Computed values

1. Ga5AlAs4Sb2 (Pmm2), neutral As vacancy (site 2 of 4), 24-atom cell: HSE computed energy separation between the highest filled and lowest empty states 0.000 eV
2. orthorhombic GaAlNP (Pmn2$_{1}$), neutral native N interstitial, 32-atom host supercell: MS-B86bl computed energy separation between the highest filled and lowest empty states 0.076 eV
3. Sc2TaNbO8 (C2), N substituting for O (site 4 of 4), 1 in 32: MS-B86bl computed energy separation between the highest filled and lowest empty states 1.528 eV
4. trigonal In$_{3}$PAs$_{2}$ (P3m1), neutral In monovacancy (site 6 of 6), 48-atom host supercell: SCAN+rVV10 (remark: doubtful: the moment doesn't fit the electron count, so bands are partly filled on this k-mesh) computed energy separation between the highest filled and lowest empty states 0.000 eV
5. Zr$_{2}$TiPdTe$_{8}$, isolated sheet: r²SCAN computed energy separation between the highest filled and lowest empty states 0.062 eV
6. cubic ThCoSb (F$\bar{4}$3m), neutral Th monovacancy, 48-atom host supercell: HSE computed energy separation between the highest filled and lowest empty states 0.476 eV, net spin magnetization integrated over the cell 4 μ_B, maximum spin magnetic moment on a single atom 1.461 μ_B
7. kawazulite (Bi$_{2}$Te$_{2}$Se), Re incorporated on the Bi sublattice, 1 of 14 replaced: r2SCAN+rVV10 computed energy separation between the highest filled and lowest empty states 0.000 eV
8. MgCdZnO3 (C2/m), Ag substituting for Mg, 1 in 6: r2SCANh computed energy separation between the highest filled and lowest empty states 1.124 eV, net spin magnetization integrated over the cell 1 μ_B, maximum spin magnetic moment on a single atom 0.458 μ_B
9. monoclinic In$_{2}$GaP$_{2}$Sb (Cm), Zn incorporated on the In sublattice (next to 3 P and 1 Sb), 1 of 12 replaced: DFT-LDA computed energy separation between the highest filled and lowest empty states 0.000 eV
10. monoclinic SnGe$_{3}$Si$_{10}$ (Cm), neutral Ge monovacancy (site 1 of 3), 28-atom host supercell: GGA-PBEsol computed energy separation between the highest filled and lowest empty states 0.000 eV
11. tetragonal MgAg$_{2}$SnS$_{4}$ (P$\bar{4}$2m), Zn incorporated on the Ag sublattice, 1 of 8 replaced: GGA-PBEsol computed energy separation between the highest filled and lowest empty states 0.000 eV
12. monoclinic In$_{3}$Ga$_{5}$P$_{7}$Sb (Pm): DFT-LDA computed energy separation between the highest filled and lowest empty states 0.000 eV